First-principles data

r2SCAN on HSE06 geometries gives Sc on Hf's site in HfO2 (Pca21) (charge 0, spin 1/2, about C1 symmetry, nucleus: O with 2 Hf at 2.02 to 2.11 Å and 1 Sc at 2.16 Å, 2.68 Å from the atom with the most spin) (remark: a lower, rearranged state exists; the electron may be partly the host's own) a spin density integrated over the atom's Voronoi cell of 0.064 electrons.